Computed values

formula	symmetry	functional	V_zz(Ir) [×10²¹ V/m²]	asymmetry parameter of the electric field gradient at Ir	magnitude of e²qQ/h at the Ir site [MHz]	Ir NQR frequency ν_NQR (highest line) [MHz]
SnIrNiLaP	#129	r²SCAN	-16.5	0.00	326	163